compound	system	method	remark	ΔE_ZPE of activation [eV]	zero-point energy correction to the reaction energy [eV]
otherwise clean silicon(001)-2×1, strained by +3.0% in-plane	reaction SiH2Cl* → SiHCl* + H* (decomposition of an adsorbed fragment; the group's H moves to a surface Si atom that is three or more bonds from its site, and its Si atom bonds to a surface Si atom that is two bonds from its site) at the two atoms of one dimer (Si-SiH2Cl and Si-Cl), surface supercell of 2.51 nm²	r2SCAN+rVV10	a bare dimer is flat rather than buckled in some state; on this stretched face a flat dimer may be lower	-0.13	0.01